DFT results

N12 gives PbTe$_{2}$ (No. 140) a volume per atom of 33 Å³/atom.
HISS+SOC gives ordered Ta$_{1.5}$Nb$_{0.5}$Mo (No. 123) a calculated band gap of 0.0 eV.
PBEsol gives Ti4ZrCu (P4/mmm) a resistivity–mean free path product in the basal plane of 11.68 10⁻¹⁶ Ω m², a ρλ figure of merit for c-axis transport of 17.22 10⁻¹⁶ Ω m², a Voigt-Reuss-Hill Poisson ratio ν$_{VRH}$ of 0.331, a polycrystalline longitudinal elastic wave velocity v$_{l}$ of 5.571 km/s, a S-wave velocity of the polycrystalline material of 2.798 km/s and an elastic-constant Debye temperature T$_{D}$ of 365.7 K.
MACE-MPA-0 (machine-learned potential) gives Sr$_{3}$Ti$_{2}$ZrO$_{9}$ (No. 164) a formation enthalpy of -3.3 eV/atom.
r2SCAN gives Cr3ReFe2Al2 (Fmmm) a formation enthalpy of 0.1 eV/atom.
PBEsol predicts that Ti2AlAg (P4/mmm) has a C$_{13}$ of 110.4 GPa, a C$_{33}$ of 180.4 GPa, a C$_{44}$ of 89.48 GPa, a Voigt-Reuss-Hill Poisson ratio ν$_{VRH}$ of 0.384, a polycrystalline longitudinal elastic wave velocity v$_{l}$ of 5.281 km/s and a S-wave velocity of the polycrystalline material of 2.293 km/s.
rVV10 gives PF$_{5}$ (No. 194) (at 1.5 GPa) (remark: without LO-TO splitting) an ω$_{max}$(Γ) of 939 cm^-1.
r2SCAN+D4 predicts that CuInSiS$_{4}$ (No. 82) (+1% biaxial strain in the (001) plane) has a calculated band gap of 1.8 eV.
AM05 predicts that Cd4AsP7 (P2) has a volume per atom of 22 Å³/atom.
SCAN predicts that MoAg (No. 11) has an electronic density of states near the Fermi level (within about 0.2 eV) of 0.489 states/eV per atom.
rVV10 gives ZrPt$_{2}$Se$_{6}$ (No. 164) (at 8 GPa) a volume per atom of 21 Å³/atom.
PBEsol predicts that Nb$_{3}$C (No. 63) has a formation enthalpy of -0.2 eV/atom.
HSE06 gives ordered Zr$_{0.5}$Ti$_{0.5}$Si (No. 26) (remark: doubtful: it includes the strain energy of another functional's geometry) a formation enthalpy of -0.9 eV/atom.
r2SCAN predicts that Cu$_{5}$Au (No. 12) (remark: without LO-TO splitting) has an ω$_{max}$(Γ) of 235 cm^-1.
PBEsol predicts that LiTlMoF6 (P312) has a K$_{0}$ of 28 GPa.
r2SCAN predicts that La$_{2}$Ru$_{4}$ZnSn$_{3}$ (No. 115) has a formation enthalpy of -0.3 eV/atom.